r²SCAN gives Cu$_5$W [P-62m] a mass per unit volume of 11.34 g/cc, an average distance from each atom to its closest neighbor of 2.569 Å, an a of 4.461 Å, a lattice parameter c of 4.263 Å and an average of the 12 shortest interatomic distances from the Cu site of 2.586 Å.
GGA-PBEsol gives NaIrS2 [P-3m1] a computed electronic band gap of 1.01 eV.
HSE predicts that RhTiLiGe [F-43m] has a computed electronic band gap of 1.91 eV.
PET-OMat-S (machine-learned potential) gives NiMo [P4/nmm] (remark: doubtful: the cell is unstable against strain in DFT) a C$_{11}$ of 264.9 GPa, a C$_{12}$ of 225.4 GPa, a C$_{13}$ of 153.3 GPa, a C$_{33}$ of 368.6 GPa and a C$_{44}$ of -514.0 GPa.
r²SCAN gives Pb$_3$CdS$_3$Se [Pmmm] a conduction-band effective mass of 0.29 m_0.
HSE gives PdBaO$_3$ [P6$_3$mc] an a of 5.736 Å, a lattice parameter c of 5.309 Å, a mass per unit volume of 6.406 g/cc and an average distance from each atom to its closest neighbor of 2.138 Å.
In experiments on WSe2 (P63/mmc), the band gap is 1.2 eV (n-type). DD-r2SCANH predicts that 2H-tungsten diselenide (+1.5% shear strain between [11-20] and [0001]) has a computed electronic band gap of 1.52 eV.
HSE predicts that PtKO$_6$I [P312] (+1.5% biaxial strain in the (11-20) plane, other dimensions held) has a computed electronic band gap of 3.76 eV.
r²SCAN predicts that Zn$_7$CdS$_6$Se$_2$ [P3m1] has a lowest zone-center optical phonon frequency (negative if imaginary) of 27.48 cm-1, a directionally averaged lattice thermal conductivity κ$_L$ at 300 K of 10.45 W m-1 K-1, a 300 K lattice thermal conductivity (LTC) transverse to the c axis of 11.62 W m-1 K-1, a c-axis phonon thermal conductivity κ$_{ph}$ at T = 300 K of 8.097 W m-1 K-1 and a κ$_l$,avg (300 K, no isotope scattering) of 10.93 W m-1 K-1.
PET-OMAD-S (machine-learned potential) gives C15b SnCu$_4$Mg (-1% biaxial strain in the (001) plane) an average volume per atom of 13.9 Å³ per atom.
GGA-PBEsol gives BeLiAs [P6$_3$/mmc] an elastic Debye temperature θ$_D$ of 455.1 K.
PET-MAD-S 1.6 (machine-learned potential) gives AlNb2Mo2W [Cm] an average volume per atom of 16.3 Å³ per atom.